monoclinic HfZr5N5 (C2/m)
functional: GGA-PBEsol
bulk modulus K: 238 GPa

NbNi3, film with its surfaces parallel to the (0001) planes, thickness ≈ 13 Å, Ta substituted for the outermost Nb
functional: HSE
work function φ: 5.06 eV